polar orthorhombic (Pca21) Hf0.5Zr0.5O2 with Mg on 3.12% of the cation sites and compensating vacancies on 1.56% of the O sites, (111) film at 0% biaxial strain, one quasi-random Zr16Hf15MgO63 cell, uniform polarization reversal with the polar and spacer layers swapping roles
functional: r2SCAN+rVV10
remark: this method missed its lab check; real films switch at far lower fields
intrinsic coercive field from the path's steepest slope (forward): 11.7 MV/cm
intrinsic coercive field from the path's steepest slope (backward): 10.5 MV/cm

amorphous SiO2 on amorphous InGaZnO4, Sn on Ga's site with added H (charge +2; 3.1 Å into the amorphous InGaZnO4 from the interface; nearest its centre are O at 1.0 Å, H at 1.4 Å and Sn at 1.4 Å) in a stack
functional: PBEsol on HSE06 geometries
remark: atoms' shifts narrowly missed their lab check; one small model of the interface
initial-state O 1s binding-energy shift caused by the defect (one atom 3.1 Å from the defect's centre): 0.97 eV
initial-state O 1s binding-energy shift caused by the defect (mean over 2 atoms 3.3 Å from the defect's centre): 0.49 eV
initial-state Zn 2p binding-energy shift caused by the defect (one atom 3.4 Å from the defect's centre): 0.66 eV
initial-state O 1s binding-energy shift caused by the defect (one atom 3.4 Å from the defect's centre): 0.34 eV
initial-state Ga 2p binding-energy shift caused by the defect (one atom 3.4 Å from the defect's centre): 0.82 eV
initial-state Zn 2p binding-energy shift caused by the defect (one atom 3.5 Å from the defect's centre): 0.39 eV

a-SiO2 (4.1 OH/nm²), p-toluidine adsorbed, cell footprint 1.45 nm²
functional: HSE06-D3(BJ)//r2SCAN+rVV10
remark: not checked against measurements; one patch of a glass that a learned potential made; the slab has a lower form
molecular adsorption energy (negative if bound): -1.28 eV

an extra Li atom in borosilicate glass with four B to 15 Si, charge 0, mean over cells
functional: r2SCAN+rVV10 on r2SCAN geometries
remark: not checked against measurements; the glass is a bond-switching model; charge or spin leaves the guest in some cells; a lower path may be missing
barrier to migrate 10 Å from its lowest site: 1.07 eV

amorphous In-Zn oxide (In:Zn = 1:3), Zn atom (bonded to 4 O; 3.57 Å from the defect) at an O vacancy (charge +2; the missing O was bonded to 4 Zn; nearest metals Zn at 2.4 Å, Zn at 2.5 Å, Zn at 2.6 Å, Zn at 2.6 Å and Zn at 3.3 Å)
functional: DFT-r2SCAN
remark: such values missed their lab check; a learned potential made the glass; includes a lasting rearrangement of the glass; the sign means little, as η is near 1
quadrupole coupling C_Q of ⁶⁷Zn: 20.6 MHz
field-gradient asymmetry η: 0.91

the reaction AlH2(Cp)* → AlH2* + (Cp)* on Al/Ir-terminated IrAl(110)
functional: RPBE//rev-vdW-DF2
remark: the barrier may be far too high, as the path may not begin at the reactant's lowest pose
energy of the transition state relative to the gas-phase reactant: -0.90 eV

3C-SiC (F-43m, #216), point defect Fe_{i}
functional: DFT-HSE06
remark: a lower state may be missing; a further charge may be stable; this method missed its lab check
highest stable charge: 2 e
lowest stable charge: 0.00 e

amorphous InGaZnO4 quenched at 3 K/ps, Zn atom (neighbours O at 1.97, 2.00, 2.03 and 2.06 Å; nearest metal Zn at 2.78 Å), no defects, quench #4
functional: r2SCAN ΔSCF
remark: not checked against measurements; a learned potential made the glass
core-level Zn 2p binding-energy shift (relative to its element's mean in the defect-free film): 0.30 eV

RhSi (Pnma), N migration by the interstitial mechanism, at the highest saddle for diffusion along [010], N next to 2 Si
functional: DFT-r2SCAN
shortest N-Si distance: 1.67 Å
distance of N from the nearest ideal Si site: 1.33 Å
length of N's hop: 1.60 Å

gas-phase reaction Mg(EtCp)2 + HF → Mg(EtCp)F + EtCpH
functional: PBE0-D3(BJ)
remark: not checked against measurements
reaction enthalpy at 298 K: -21.4 kJ/mol
reaction entropy at 298 K and 1 bar: 57 J/(mol K)

diamond cubic Si, (Ag_{Si} + H_{i}) complex, net magnetization 2 μB (q = 0), 1 μB (q = -1)
functional: DD-r2SCAN + one-dimensional multiphonon theory with HSE06 coupling
remark: the spin is unsure; from an extrapolated curve; such values missed their lab check badly, and real capture can be far faster
direct multiphonon capture cross-section at 300 K (electron capture at charge 0): 9.7e-18 cm²

isolated neutral C–Ru diatomic system, for the lowest-energy unrestricted determinant found
functional: scalar-relativistic CCSD(T)
remark: unlike r2SCAN's
net number of unpaired spins (0.15 Å apart): 0.00

gaseous Al(vinyl)2⁻, singlet, anion of: divinylaluminium
functional: ωB97X-D3(BJ)
zero-point energy: 2.215 eV

gaseous RhH(chd), name: (1,3-cyclohexadiene)hydridorhodium
functional: r2SCAN-D4//ωB97X-D3(BJ)
remark: not checked against measurements
vertical ionization energy: 7.33 eV
adiabatic ionization energy (the cation is rearranged): 6.65 eV
vertical electron affinity: 0.49 eV
adiabatic electron affinity: 0.80 eV
anion vertical detachment energy: 0.96 eV

bare Ru(0001), O atom (bonded to C and Si, and to Ru of the surface; one of 3 alike) of intact adsorbed Si(OEt)4, coverage 0.99 per nm²
functional: r2SCAN on r2SCAN+rVV10 geometries
remark: the hole is probably overscreened in this small cell
Bader charge of O (with the core hole, counting its charge): -0.83 e
adsorbate's gain of Bader electrons with the core hole (which overstates the charge transfer): 0.44

clean (110) surface of molybdenum, surface Mo atom (bonded to 10 Mo, and to Mo and Cl of the adsorbate; level with the adsorbate-free surface's top heavy atom) beside intact adsorbed MoO2Cl2, coverage 0.89 × 10¹⁴ cm⁻²
functional: r2SCAN on r2SCAN+rVV10 geometries
remark: partly dissociated, with a bond stretched by over 18%; at best metastable, as a reacted form is lower
Bader charge of Mo (ground state): 0.20 e
Bader charge of Mo (with the core hole, counting its charge): -0.26 e

gas-phase protolysis CuCl + CH3CH(CH3)OH → Cu(CH3CH(CH3)O) + HCl
functional: PBE0-D3(BJ)//ωB97X-D3(BJ)
remark: the same calculation in ωB97M-V missed its lab check on transition metals' reaction enthalpies
reaction enthalpy at 298 K: 120.2 kJ/mol

gaseous Co(tBu-dad), name: (1,4-di-tert-butyl-1,4-diazabutadiene)cobalt
functional: binary-encounter-Bethe (BEB) theory on Hartree-Fock orbitals with an ωB97M-V threshold
remark: not checked against measurements; its ionization threshold is unsure; Hartree-Fock's electronic state may differ from DFT's; a ground state's spin is unsure
total electron-impact ionization cross section at 50 eV: 29.2 Å²
total electron-impact ionization cross section at 70 eV: 31.2 Å²
total electron-impact ionization cross section at 100 eV: 30.7 Å²
total electron-impact ionization cross section at 200 eV: 24.9 Å²
total electron-impact ionization cross section at 500 eV: 15.0 Å²
total electron-impact ionization cross section at 1000 eV: 9.19 Å²

removal of one hydrogen atom from an isolated SiH4 molecule to leave SiH3
functional: CCSD(T)//ωB97X-D3(BJ)
remark: not checked against measurements
bond dissociation energy at 0 K: 3.89 eV

substitutional nitrogen impurity (N_O) in amorphous In-Ga-Zn-O of composition In:Ga:Zn = 4:2:3, O site with d(O–Ga) = 1.85 Å and d(O–In) = 2.09, 2.14 Å in the defect-free cell, ε_F at CBM, μ = ½E(N2) and ½E(O2)
functional: DD-PBE0
remark: a learned potential made the glass; not checked against measurements, and a related check on crystals missed; one site in one model; includes a lasting rearrangement of the glass
formation energy (charge -1): 3.91 eV

SiMe3(OMe) adsorbed on bare CoSi2(111), ending in a Si-Co-Si trilayer, molecularly adsorbed at 0.91 per nm²
functional: vdW-DF2
remark: not checked against measurements
adsorption energy (negative if bound): -0.46 eV

step in which adsorbed CoH(PF3)4 and adsorbed H react to give adsorbed Co(PF3)4 and adsorbed H2 on Co/Si-terminated CoSi(100)
functional: r2SCAN+rVV10//rev-vdW-DF2
remark: this method puts whole depositions too far uphill; the slab's lower magnetic state isn't used
reaction energy (each species adsorbed separately): -0.45 eV

gas-phase DEA with rearrangement of the fragment anion (e⁻ + Sn(O2CH)2 → Sn(O2CH)⁻ + O2CH)
functional: r2SCAN-D4//ωB97X-D3(BJ)
remark: not checked against measurements
thermochemical threshold energy at 0 K: 2.96 eV

free-standing (110)-cut membrane of rutile-structured GeO2 (P42/mnm) comprising 6 cationic layers, without adsorbed species
functional: r2SCAN+rVV10
remark: not checked against measurements; the k-mesh can miss a band edge
electron affinity (from the bulk band edge, mean of both faces): 6.01 eV

amorphous ternary oxide containing gallium and zinc in a mole ratio of 5 to 1, O atom (bonded to 3 Ga at 1.84 to 1.94 Å) (the 2nd highest in coupling of 3 such), no defects, quench #1
functional: DFT-r2SCAN
remark: such values missed their lab check; a learned potential made the glass
quadrupole coupling C_Q of ¹⁷O: 6.11 MHz
field-gradient asymmetry η: 0.81

gas-phase reaction Rh(CH2CHCH2)3 + CH3OH → Rh(CH2CHCH2)2(CH3O) + CH3CHCH2
functional: r2SCAN-D4//ωB97X-D3(BJ)
remark: the same calculation in ωB97M-V missed its lab check on activation energies; the saddle lies below the separated products
activation enthalpy at 298 K (from separated reactants, singlet path): 26.1 kJ/mol

α-Al2O3, point defect Ir_{i}, net magnetization 0 μB (q = -1), 1 μB (q = -2)
functional: DFT-HSE06
remark: the same atoms are lower as another defect
transition level above valence band (-1/-2): 7.12 eV
transition level below conduction band (-1/-2): 0.99 eV

zinc-blende GeSi (F-43m), Fe on Ge's site
functional: DD-RSH-CAM
remark: less sure for a partly filled d or f shell; a charge may not be stable; this method missed its lab check
transition level above valence band (-1/-2): 0.96 eV
transition level below conduction band (-1/-2): 0.05 eV

PH3* decomposition to PH2* + H* over Mo/N-terminated β-Mo2N(001)
functional: harmonic transition-state theory on optB88-vdW//rev-vdW-DF2
remark: the same calculation in rev-vdW-DF2 missed its lab check on barriers; the saddle is mainly another motion than the bond's breaking
log10 of the forward rate constant in s⁻¹ (200 °C): 10.7
log10 of the forward rate constant in s⁻¹ (300 °C): 10.9
log10 of the forward rate constant in s⁻¹ (400 °C): 11.0
log10 of the backward rate constant in s⁻¹ (300 °C, per site at unit coverages): 3.6
log10 of the reaction probability per collision from the gas (300 °C): 0.0

gas-phase dissociative electron attachment e⁻ + c-C3H6 → C3H5⁻ (SMILES [CH]1CC1) + H, parent molecule: cyclopropane
functional: ωB97M-V//ωB97X-D3(BJ)
remark: not checked against measurements
thermochemical threshold energy at 0 K: 4.26 eV

β-Si3N4 (P63/m), interstitial Si, net spin 0 μB at charge -2 and 1 μB at charge -3
functional: DFT-r2SCAN
remark: this method missed its lab check
transition level above valence band (-2/-3): 4.25 eV
transition level below conduction band (-2/-3): 0.74 eV

CH3NC(CH3)(O)NCH3/Rh(111) adsorption system
functional: rev-vdW-DF2
net Bader charge on the adsorbate: -0.80 e
work function change on adsorption (one adsorbate per 1.01 nm²): -1.19 eV
highest harmonic wavenumber of the adsorbate: 3056 cm-1